{"formula": "Si", "sg": "Fd-3m", "case": "interstitial Cl at the Lomer edge dislocation, Burgers vector 1/2⟨110⟩, line along ⟨110⟩, glide plane (001), core structure: 5/7 ring, one defect per 15.4 Å of line", "xc": "HSE06 on r2SCAN geometries", "remark": "the same calculation in r2SCAN missed its lab check; the crystal between the cell's cores is strongly sheared", "binding energy to the dislocation (positive if they attract, Fermi level 0.23 eV above the valence band) [eV]": 2.59, "binding energy to the dislocation (positive if they attract, Fermi level 0.93 eV above the valence band) [eV]": 2.59}
{"formula": "silicon carbide", "sg": "P6₃mc", "case": "interstitial H at the C core of the Frank partial of vacancy type, 4H polytype, Burgers vector 1/4[0001], line along ⟨11-20⟩, fault plane (0001), lowest core structure found, one defect per 12.3 Å of line", "xc": "dielectric-dependent r2SCAN hybrid on r2SCAN geometries", "remark": "the same calculation in r2SCAN missed its lab check in Si", "binding energy to the dislocation (positive if they attract, Fermi level at mid-gap, charge 0 at the core and +1 in the bulk) [eV]": 2.41}
{"formula": "GaN", "sg": "P63mc", "case": "Si on Ga's site at the threading mixed (a+c) dislocation, Burgers vector 1/3⟨11-23⟩, line along [0001], glide plane (1-100), lowest core structure found, one defect per 10.4 Å of line", "xc": "r²SCAN", "remark": "this method missed its lab check in Si; the core shifts or is rebuilt, so it depends on the defects' spacing; may not be converged with the cell's size", "binding energy to the dislocation (positive if they attract, charge +1) [eV]": 0.96}
{"formula": "copper", "sg": "Fm3̄m", "case": "interstitial S at the dislocation whose line lies at 60° to its 1/2⟨110⟩ Burgers vector, Burgers vector 1/2⟨110⟩, line along ⟨110⟩, glide plane (111), one defect per 7.6 Å of line", "xc": "RPBE on PBEsol geometries", "remark": "the same calculation in r2SCAN missed its lab check", "binding energy to the dislocation (positive if they attract) [eV]": 1.20}
{"formula": "ruthenium metal", "sg": "P6₃/mmc", "case": "Ta substituting for Ru at the basal ⟨a⟩ edge dislocation, Burgers vector 1/3⟨11-20⟩, line along ⟨1-100⟩, glide plane (0001), one defect per 9.3 Å of line", "xc": "GGA-PBEsol", "remark": "the same calculation in r2SCAN missed its lab check in other metals", "binding energy to the dislocation (positive if they attract) [eV]": 1.14}
{"formula": "gallium(III) arsenide", "sg": "F4̄3m", "case": "substitutional Mg on the Ga site at the As-core 90° Shockley partial, Burgers vector 1/6⟨112⟩, line along ⟨110⟩, glide plane (111), core structure: glide set, with the double-period reconstruction, one defect per 16.0 Å of line", "xc": "HSE06 on r2SCAN geometries", "remark": "the same calculation in r2SCAN missed its lab check in Si; includes the potential of a charged line, which depends on the cell", "binding energy to the dislocation (positive if they attract, charge -1) [eV]": 0.79}
{"formula": "tungsten", "sg": "Im3̄m", "case": "germanium replacing tungsten at the pure edge (1/2)⟨111⟩ dislocation, Burgers vector 1/2⟨111⟩, line along ⟨112⟩, glide plane (110), one defect per 7.7 Å of line", "xc": "GGA-PBEsol", "remark": "the same calculation in r2SCAN missed its lab check", "binding energy to the dislocation (positive if they attract) [eV]": 1.24}
{"formula": "iridium", "sg": "Fm3̄m", "case": "substitutional S on the Ir site at the 1/2⟨110⟩ 60° dislocation, Burgers vector 1/2⟨110⟩, line along ⟨110⟩, glide plane (111), one defect per 8.1 Å of line", "xc": "RPBE on PBEsol geometries", "remark": "the same calculation in r2SCAN missed its lab check in other metals", "binding energy to the dislocation (positive if they attract) [eV]": 1.31}